DFT results

* BaHgSn2Cl8 [P-1]: r²SCAN+rVV10 field gradient Vzz (Ba) -9.98 ×10²¹ V/m², field gradient's asymmetry (Ba) 0.86, quadrupole coupling size (Ba) 57.0 MHz, highest NQR line (Ba) 31.8 MHz, field gradient Vzz (Sn) -13.3 ×10²¹ V/m², field gradient's asymmetry (Sn) 0.23